Computed values

When zavaritskite (bismuth oxyfluoride) is calculated with DFT (r2SCAN), the shear modulus G is 33 GPa and the modulus of elasticity in tension is 88 GPa.
When MoBr4Cl (space group P-1) is calculated with r2SCAN+U+rVV10, the volume per atom is 28.4 Å^3/atom.
We ran DFT (r2SCAN) on Ti2TcIr (space group Fm-3m) and found that its total magnetic moment per atom is 0.00 Bohr magnetons per atom.
We ran DFT (r2SCAN) on In₂Ge₃N₄ (space group P1̄) and found that its volume per atom is 16.2 Å^3/atom.
When the Y-V-Pd compound Y₃VPd₁₂ (space group Im3̄m) is calculated with DFT (r2SCAN), the largest atomic magnetic moment is 1.87 Bohr magnetons, the saturation magnetisation μ_0M_s is 0.00 T, the absolute DOS spin polarization at E_F is 0.00 % and the energy gain of the FM state over the most stable alternative spin configuration is -119 meV per magnetic atom.
When NiCuAuSe (space group Cmmm) is calculated with r2SCAN+rVV10, the largest atomic magnetic moment is 0.60 Bohr magnetons, the saturation magnetisation μ_0M_s is 0.00 T, the absolute DOS spin polarization at E_F is 0.00 % and the energy gain of the FM state over the most stable alternative spin configuration is -31 meV per magnetic atom.
We ran DFT (PBEsol) on the niobium nitride Nb₃N₂ (space group C2/m) and found that its formation energy is -1.15 eV per atom.
When the magnesium manganese ruthenium nitride Mg₂MnRuN₄ (space group Cm) is calculated with DFT (r2SCAN), the ρ_calc is 5.76 g/cm³, the formation energy ΔE_cp relative to the most competing phases is 51 meV atom⁻¹ and the cohesive energy (E_coh) is 4.58 eV per atom.